DFT results

C₂₄H₃₀Dy₂O₁₈P₆ (No. 2); r2SCAN+rVV10; 3p-projected electron count per P site in the occupied bands: 1.3; band center ε_3p − E_VBM of occupied P states: -6.02 eV; 2p-projected electron count per O site in the occupied bands: 5.0; band center ε_2p − E_VBM of occupied O states: -3.81 eV
BaAg₂BiAs (No. 129); r2SCAN+rVV10; volume-normalised absorption cross-section of a small spherical particle in water over 400–700 nm: 13 μm²/μm³; volume-normalised absorption cross-section of a small spherical particle in water over 700–1350 nm: 11 μm²/μm³
HgBeTe₂ (No. 8); r2SCAN; bandgap (r2SCAN, SOC not included): 1.17 eV
Mg₈PtAu₂ (No. 12); r2SCAN; enthalpy of formation: -0.50 eV atom⁻¹